Computed values

rev-vdW-DF2//r²SCAN+rVV10 predicts that the reaction Mo(CO)6 → Mo(CO)5* + CO on hydroxylated monoclinic HfO2(-111), with 2.3 terminal OH and 2.3 bridging OH per nm² (1.31 nm² cell) (remark: not checked against measurements) has a ΔE_rxn (separated reactants → adsorbed products) of -0.31 eV, a reaction energy including product desorption, relative to the separated reactants of 0.25 eV and an energy required to desorb the gaseous product of 0.55 eV.

transition-state theory on r²SCAN+rVV10 gives the reaction Hf(NMe2)4 → Hf(NMe2)3* + NMe2* (Hf(NMe2)4 = tetrakis(dimethylamido)hafnium) at a full inhibitor layer of octylphosphonic acid (bound by OctPO3H2 → PC8H18O3* + ½ H2; 5.7 per nm²), less one molecule per cell, on clean (0001) surface of ruthenium (1.57 nm² slab cell, gas phase at 10 Pa) (remark: not checked against measurements; a surface atom is drawn up, over an unknown barrier; from a constrained structure, not a true saddle; the final products' energy is unknown; the reference layer relaxed to a lower form; with estimated vibrations) a log10(r_net / s⁻¹) per site at 150 °C, competing reactions neglected of -102.6, a log10(r_net / s⁻¹) per site at 250 °C, competing reactions neglected of -84.2 and a log10(r_net / s⁻¹) per site at 350 °C, competing reactions neglected of -71.8.

rev-vdW-DF2//r²SCAN+rVV10 gives the reaction C12H28NSi* + H2O → SiMe2(nOct)(NMe2) + OH* at a full inhibitor layer of (dimethylamino)dimethyl(octyl)silane (bound by SiMe2(nOct)(NMe2) → SiC12H28N* + ½ H2; 1.3 per nm²) on clean (111) surface of copper (A = 1.48 nm² per cell) (remark: r2SCAN+rVV10 missed its lab check on layers' densities and losses; crowded by its periodic images) a surface reaction barrier starting from the adsorbed state of 0.99 eV and an ETS relative to the separated reactants of 0.70 eV.

rev-vdW-DF2//r²SCAN+rVV10 predicts that the reaction AlH3(NMe3) → AlH2(NMe3)* + H* (AlH3(NMe3) = trihydrido(trimethylamine)aluminium) on clean TiN(100) (A = 1.16 nm² per cell) (remark: r2SCAN+rVV10 missed its lab check on barriers; its electronic state is in doubt) has a surface reaction barrier starting from the adsorbed state of 1.41 eV and an ETS relative to the separated reactants of -0.45 eV.

transition-state theory on optB88-vdW//r²SCAN+rVV10 gives the reaction O-[C3H9Si]* + Y(MeCp)3 → O-Y(MeCp)2* + [C3H9Si]MeCp (Y(MeCp)3 = tris(methylcyclopentadienyl)yttrium) at a full inhibitor layer of (dimethylamino)trimethylsilane (bound by SiMe3(NMe2) + H* → SiC3H9* + C2H7N; 2.8 per nm²) on OH-terminated amorphous SiO2 (4.1 OH nm⁻²) (1.45 nm² slab cell, gas phase at 10 Pa) (remark: not checked against measurements; a higher saddle may lie on the way; one patch of a glass that a learned potential made; the slab has a lower form; with estimated vibrations) a log10 of the surface reaction rate constant relative to the adsorbed state, k in s⁻¹, T = 250 °C of -22.4.

RPBE//r²SCAN+rVV10 gives H2 adsorbed on a full inhibitor layer of acetic acid (bound by AcOH → C2H3O2* + ½ H2; 5.2 per nm²) on bare cubic-phase TaN(100) with a distortion (A = 1.54 nm² per cell) (remark: r2SCAN+rVV10 missed its lab check on layers' densities and losses; the ideal slab's distortion is peculiar to this cell) an energy change on adsorption of the intact molecule (negative if bound) of 0.19 eV.

transition-state theory on optB88-vdW//r²SCAN+rVV10 predicts that the reaction SiCl4 → SiCl3* + Cl* on clean Ge(100)-p(2×2) with buckled dimers (1.28 nm² slab cell, gas phase at 10 Pa) (remark: r2SCAN+rVV10 missed its lab check on sticking probabilities; a lower path may exist) has a log10(r_net / s⁻¹) per site at 150 °C, competing reactions neglected of -0.3, a log10(r_net / s⁻¹) per site at 250 °C, competing reactions neglected of -0.2 and a log10(r_net / s⁻¹) per site at 350 °C, competing reactions neglected of -0.2.

optB88-vdW//r²SCAN+rVV10 gives MoO2Cl2 adsorbed on a full inhibitor layer of (dimethylamino)trimethylsilane (bound by SiMe3(NMe2) → SiC3H9* + C2H6N*; 1.2 per nm²), less one molecule per cell, on O-precovered W(110) (θ = 0.5 ML, threefold hollows, 2×1 structure) (A = 1.70 nm² per cell) (remark: not checked against measurements) an energy change on adsorption of the intact molecule (negative if bound) of -1.95 eV.